First-principles data

ordered W$_{0.5}$Mo$_{0.5}$Ge$_2$ in Cmmm, orthorhombic | BLYP | electronic DOS in a window of about ±0.4 eV centered on the Fermi energy: 0.265 states/eV per atom
MnP-type palladium monosilicide, Pt$_{Pd}$ defect, 1-in-16 replacement | r2SCAN-L | electronic DOS in a window of about ±0.4 eV centered on the Fermi energy: 0.280 states/eV per atom
CuAu-type NiPt, Nb$_{Ni}$ defect, 1-in-16 replacement | PBEsol | electronic DOS in a window of about ±0.4 eV centered on the Fermi energy: 1.437 states/eV per atom | spin polarization around the Fermi energy: -32.29 % | cell spin magnetic moment: 12.7 μB | maximum spin magnetic moment on a single atom: 0.658 μB
Pt5Ag3 in Amm2 | PBEsol | electronic DOS in a window of about ±0.4 eV centered on the Fermi energy: 0.755 states/eV per atom
Ag$_2$Cu$_3$Al$_8$ in Cmmm, orthorhombic, In$_{Ag}$ defect, 1-in-4 replacement | PBEsol | electronic DOS in a window of about ±0.4 eV centered on the Fermi energy: 0.291 states/eV per atom
Mg14AgIn in P4/mmm, neutral Mg vacancy (site 3 of 5), 32-atom cell | HSEsol | electronic DOS in a window of about ±0.4 eV centered on the Fermi energy: 0.385 states/eV per atom
3R-lithium titanium disulfide in R$\bar{3}$m, rhombohedral, V$_{Ti}^{×}$ defect, 52-atom host supercell | r2SCAN+rVV10 | electronic DOS in a window of about ±0.4 eV centered on the Fermi energy: 0.433 states/eV per atom
AuAg$_2$GeSe$_4$ in I$\bar{4}$, tetragonal | PBEsol | electronic DOS in a window of about ±0.4 eV centered on the Fermi energy: 0.475 states/eV per atom
rutile VO2 in P42/mnm, Cd substituting for V, 1 in 8 | PBEsol | electronic DOS in a window of about ±0.4 eV centered on the Fermi energy: 0.449 states/eV per atom | spin polarization around the Fermi energy: 62.71 % | cell spin magnetic moment: 4.997 μB | maximum spin magnetic moment on a single atom: 0.970 μB
Zr$_6$NO in R$\bar{3}$, rhombohedral, As$_{N}$ defect, 1-in-4 replacement | r2SCAN+SOC | electronic DOS in a window of about ±0.4 eV centered on the Fermi energy: 0.612 states/eV per atom
CrPt$_6$Ga in P4/mmm, tetragonal, Al$_{Ga}$ defect, 1-in-4 replacement | r2SCAN | electronic DOS in a window of about ±0.4 eV centered on the Fermi energy: 0.884 states/eV per atom | spin polarization around the Fermi energy: 39.12 % | cell spin magnetic moment: 11.89 μB | maximum spin magnetic moment on a single atom: 3.255 μB
Yb$_3$Co in Pnma, orthorhombic | r2SCAN+SOC | electronic DOS in a window of about ±0.4 eV centered on the Fermi energy: 0.636 states/eV per atom
Ba$_3$LaO$_4$ in C2/m, monoclinic, N$_{i}^{×}$ defect, 32-atom host supercell | HSE06 | electronic DOS in a window of about ±0.4 eV centered on the Fermi energy: 0.114 states/eV per atom
A-site-ordered perovskite LaFe$_4$Cu$_3$O$_{12}$, V$_{Fe}^{×}$ defect, 40-atom host supercell | r2SCAN (remark: doubtful: the cells may differ in a second way, such as a distortion that only some of them made, so their differences needn't come from the stated change) | electronic DOS in a window of about ±0.4 eV centered on the Fermi energy: 0.209 states/eV per atom | spin polarization around the Fermi energy: -37.34 % | cell spin magnetic moment: 20.26 μB | maximum spin magnetic moment on a single atom: 3.832 μB
L12 PtCu$_3$ | r2SCAN+rVV10 | electronic DOS in a window of about ±0.4 eV centered on the Fermi energy: 0.473 states/eV per atom
A15 niobium-germanium, Y$_{Nb}$ defect, 1-in-24 replacement | PBEsol (remark: doubtful: the average over energy may be far from the value at the Fermi level itself, and can even change the other way) | electronic DOS in a window of about ±0.4 eV centered on the Fermi energy: 1.056 states/eV per atom
IrGaO4 in I41md, neutral O interstitial, 24-atom cell | PBEsol | electronic DOS in a window of about ±0.4 eV centered on the Fermi energy: 0.444 states/eV per atom
Co$_3$Si$_2$ in P$\bar{3}$m1, trigonal, Sb$_{Si}$ defect, 1-in-12 replacement | HSE06 | electronic DOS in a window of about ±0.4 eV centered on the Fermi energy: 0.207 states/eV per atom
Pd$_3$As in P1, triclinic, Pb$_{As}$ defect, 1-in-8 replacement | HSE06 | electronic DOS in a window of about ±0.4 eV centered on the Fermi energy: 0.324 states/eV per atom
Ni7Ge4 in P-6m2 | LDA | electronic DOS in a window of about ±0.4 eV centered on the Fermi energy: 0.542 states/eV per atom
LiRuO3 in C2/m, neutral Ru-on-Li antisite, 30-atom cell | r2SCAN | electronic DOS in a window of about ±0.4 eV centered on the Fermi energy: 0.503 states/eV per atom
AuCu$_7$ in Fm$\bar{3}$m, cubic, V$_{Au}^{×}$ defect, 32-atom host supercell | HSE06 | electronic DOS in a window of about ±0.4 eV centered on the Fermi energy: 0.232 states/eV per atom
NbMo$_3$Se$_4$Te$_4$ in P3m1, trigonal, I$_{Te}$ defect (site 2 of 4), doped with 6.25% iodine | r2SCAN | electronic DOS in a window of about ±0.4 eV centered on the Fermi energy: 0.239 states/eV per atom
Mn$_3$PtNi$_4$ in Cmmm, orthorhombic | r2SCAN | electronic DOS in a window of about ±0.4 eV centered on the Fermi energy: 0.682 states/eV per atom | spin polarization around the Fermi energy: -27.48 % | G$_{VRH}$: 73.22 GPa | aggregate Young's modulus Y (VRH): 192.5 GPa | maximum spin magnetic moment on a single atom: 3.821 μB | Poisson's ratio from the Hill-averaged bulk and shear moduli: 0.315